hexagonal gallium nitride, Ga-site Au (Au(Ga)), charge -1, spin 1/2, about C3v symmetry, nucleus: Ga with 4 N at 1.95 to 1.96 Å, 5.15 Å from the atom with the most spin by HSE06 (remark: the isotropic part lacks core polarization) => isotropic ⁶⁹Ga hyperfine coupling a 20.0 MHz, axial ⁶⁹Ga hyperfine coupling b (A∥ = a + 2b) 1.69 MHz
an O vacancy holding one H in amorphous In-Al oxide (In:Al = 2:1), charge +1, with H bonded to Al at 1.88 Å, In at 1.91 Å, and 2.54 Å from the nearest O by r²SCAN (remark: a learned potential made the glass; this method's wavenumbers just missed their lab check) => highest harmonic wavenumber of H 1393 cm-1, Bader charge of H -0.59 e
β-Si₃N₄(0001) covered with NH₂ (6.0 nm⁻²) and NH (6.0 nm⁻²), band of the antisymmetric N-C stretch of CH3 bonded to N (2 modes per cell) at the reacting site before the step N-Hf(NH2)(NMe2)2* + NH3 → N-Hf(NH2)2(NMe2)* + HNMe2 (earlier: Hf(NMe2)4 binds at N-H and loses NMe2 as HNMe2, then NH3 replaces the grafted group's NMe2 with NH2, releasing HNMe2), 1.5 nm² cell by PBEsol (remark: such values missed their lab check in r2SCAN+rVV10) => harmonic wavenumber (intensity-weighted mean) 1176 cm-1
baddeleyite-type hafnium oxide, Mg-Sn pair (Mg(Hf)–Sn(Hf)), in its lowest form at each charge by HSE06 (remark: the pair may not be bound; not checked against measurements) => change in formation energy at a hydrostatic volume change of -1.5% (charge -4, Fermi level at the valence band top) 378 meV, change in formation energy at a hydrostatic volume change of +1.5% (charge -4, Fermi level at the valence band top) -326 meV, change in formation energy at -2% biaxial strain in the (001) plane (charge -4, Fermi level at the valence band top) 752 meV, change in formation energy at +2% biaxial strain in the (001) plane (charge -4, Fermi level at the valence band top) -700 meV, change in formation energy at -1% strain under uniaxial stress along [100] (charge -4, Fermi level at the valence band top) 260 meV, change in formation energy at +1% strain under uniaxial stress along [100] (charge -4, Fermi level at the valence band top) -264 meV
a-In–Ga–Zn–O with cation ratio In:Ga:Zn = 1:4:1, O atom (bonded to 3 Ga; 1.60 Å from the defect) at interstitial H (charge +1; as a hydroxyl; nearest metals Ga at 2.3 Å, Ga at 2.4 Å, Ga at 2.7 Å, Ga at 3.0 Å and Ga at 3.0 Å) by r²SCAN (remark: not checked against measurements; a learned potential made the glass; without the cell's charged background, about 0.2 eV higher per unit of positive charge; with the core hole its sign may differ) => initial-state O 1s binding-energy shift (relative to its element's mean in the defect-free film) 0.41 eV, initial-state O 1s binding-energy shift (relative to the same atom without the defect) 0.33 eV
Al₃InP₄ in P4̄3m, Al-site Ba (Ba(Al)), an ordered alloy, in the growth that favours it most, with chemical potentials relative to the elements of -2.41 eV for Ba and -1.19 eV for Al by r2SCAN with HSE06 band edges (remark: not converged with the cell's size; an unsure finite-size correction; not checked against measurements) => formation energy with Fermi level at valence band top (charge +3) 3.21 eV
otherwise H-covered cubic SiC(001)-2×1 (3C polytype), reaction SiH3CH3(g) → SiH2CH3* + H* (dissociative adsorption) at the two atoms of one dimer (bare Si and bare Si), 1.52 nm² cell by r2SCAN+rVV10 => zero-point correction to the activation barrier (from the adsorbed state) -0.04 eV, zero-point correction to the transition-state energy (relative to the separated reactants) 0.02 eV, zero-point correction to the adsorption energy before reaction 0.06 eV, zero-point correction to the reaction energy (from the separated reactants to the product) 0.10 eV
amorphous In-Ga-Zn oxide (In:Ga:Zn = 1:2:1), O atom (bonded to 1 In and 2 Ga; 2.46 Å from the defect) at an O vacancy (charge 0; the missing O was bonded to 2 Ga and 1 Zn; nearest metals Zn at 1.6 Å, Ga at 1.7 Å, Ga at 2.3 Å, Ga at 2.8 Å and Zn at 3.7 Å) by HSE06 on r2SCAN geometries (remark: such values missed their lab check; a learned potential made the glass) => quadrupole coupling C_Q of ¹⁷O 5.31 MHz
amorphous In-Ga-Zn oxide (In:Ga:Zn = 4:2:3), O atom (bonded to 3 In; 3.15 Å from the defect) at an O vacancy (charge 0; the missing O was bonded to 2 In and 1 Zn; nearest metals In at 1.8 Å, Zn at 2.0 Å, In at 2.1 Å, In at 3.5 Å and Ga at 3.5 Å) by LAK on r2SCAN geometries (remark: such values missed their lab check; a learned potential made the glass; the sign means little, as η is near 1) => quadrupole coupling C_Q of ¹⁷O 3.13 MHz
oxidative reaction between the HO₂⁻ ion and the Ge–H bond of Ge(SiH₃)₂(OH)–H (model cluster for SiGe) in aqueous medium, 3 further explicit waters, etchant at 1 mol/L, one-step oxidation by r2SCAN-D4/SMD//B3LYP-D4 (remark: this method missed its lab check) => Gibbs energy of the reactant complex relative to the separated reactants (25 °C) 17.7 kJ/mol, Gibbs energy of the transition state relative to the separated reactants (Ge-O forms, H-O forms, Ge-H breaks, O-O breaks and H transfer, 25 °C) 62.3 kJ/mol, Gibbs energy of the product complex relative to the separated reactants (25 °C) -362.3 kJ/mol
amorphous Ga-Zn-O with Ga:Zn = 2:1, Ga atom (bonded to 4 O; to 5 O without the defect; 2.43 Å from the defect) at an O vacancy (charge +2; the missing O was bonded to 2 Ga and 2 Zn; nearest metals Ga at 2.1 Å, Zn at 2.2 Å, Ga at 2.4 Å, Ga at 3.5 Å and Zn at 3.5 Å) by r²SCAN (remark: such values missed their lab check; a learned potential made the glass; includes a lasting rearrangement of the glass) => quadrupole coupling C_Q of ⁷¹Ga 26.1 MHz, field-gradient asymmetry η 0.36
NH2 adsorbed on bare monoclinic WO3(001), coverage 0.92 per nm², intact by rev-vdW-DF2//r2SCAN+rVV10 (remark: not checked against measurements) => adsorption energy (negative if bound) -1.22 eV
polar Pca2₁ ZrO₂ with cation-site fractions of 6.25% Zn and 6.25% Mo, stress-free, one quasi-random Zr28Zn2Mo2O64 cell, single domain, axis 1 the long one and 3 along the polarization as counted from fluorite by HSE06 (remark: not checked against measurements) => elastic constant C11 230 GPa, elastic constant C22 347 GPa, elastic constant C33 358 GPa, elastic constant C23 113 GPa, elastic constant C13 57 GPa, elastic constant C12 82 GPa
polar orthorhombic (Pca21) HfO2 with La on 6.25% of the cation sites and compensating vacancies on 1.56% of the O sites, clamped to the polar phase's (001) plane at -3% biaxial strain, in its own lowest orientation, one quasi-random Hf30La2O63 cell by LDA (remark: not checked against measurements) => energy relative to the polar Pca21 film -58.7 meV per formula unit
thermal (plasma-free) ALD of Co on Co(0001), Co(CO)₃(NO) + N₂O chemistry, doses: 10 Pa for 2 s then 100 Pa for 10 s, with 5 s purges by a mean-field microkinetic model on r2SCAN+rVV10//rev-vdW-DF2 (worse than guessing on published processes) (remark: this model missed its lab check; the model has no sink for the precursor's carbon, so any that stays limits growth; unlimited, CVD-like growth from an endless supply of gas, with solid CoN (which is unstable to its elements at 300 °C, and so stands for an impure film) favoured) => net Co growth per cycle (200 °C) 390 atoms/nm², net Co growth per cycle (300 °C) 51000 atoms/nm², net Co growth per cycle (400 °C) 150000 atoms/nm²
polar orthorhombic Hf₀.₇₅Zr₀.₂₅O₂ (space group 29) with cation-site Gd at 12.5% and compensating O vacancies on 3.12% of the O sublattice, stress-free, one quasi-random Hf21Zr7Gd4O62 cell, uniform polarization reversal with oxygen crossing the cation planes, through Pbcm by HSE06 on r2SCAN+rVV10 geometries (remark: 4f levels left out) => calculated band gap (at the transition state) 4.74 eV